Simulation summary

| Crystal | Symmetry | Case | Functional | Remark | Result |
|---|---|---|---|---|---|
| Ni3In | P63/mmc | Pb substituting for In, 1 in 6 | DFT (PBEsol) | doubtful | net spin moment of the cell 1.935 μB |
| Sr₃Ag₈In₃ | No. 12 | V_Sr⁰ center (17-fold site), 28-atom cell, from the pure elements | HSE06 hybrid DFT | doubtful: it includes the strain energy of another functional's geometry | formation energy 2.6 eV |